DFT results

DFT-r2SCAN run on B-doped Σ5 (001) twist grain boundary in bcc Mo, Mo substitutional site, 0.8 Å off the boundary plane, 1 solute/0.99 nm² (remark: this method missed its lab check) finished: impurity segregation energy, bulk Mo interstitial site as zero (negative = exothermic segregation) = -2.60 eV